First-principles data

Within HSE06, SrCa2LaIr [P4/mmm, no. 123] is found to have a B_0 of 34 GPa.
Within PET-OMat-S (machine-learned potential), PtCd3Ag [Cm] is found to have a B_0 of 82 GPa.
ZrFe2OsB2 [Cmmm, no. 65] was studied in MACE-MPA-0 (machine-learned potential), where its B_0 equals 243 GPa.
Within PBEsol, Ti2NbPd8 [C2/m, no. 12] is found to have a B_0 of 201 GPa.
BaPdGe2 [R-3m, no. 166] was studied in MACE-MPA-0 (machine-learned potential), where its B_0 equals 61 GPa.
Sr2Ni5PdSn [Cm] was studied in r2SCAN, where its B_0 equals 87 GPa.
Within r2SCAN, ordered Mg0.5Zn0.25Cd0.25S [Cm, no. 8] is found to have a B_0 of 64 GPa.
Ti4NbW3Cu4 [I4mm, no. 107] was studied in PBEsol, where its B_0 equals 186 GPa.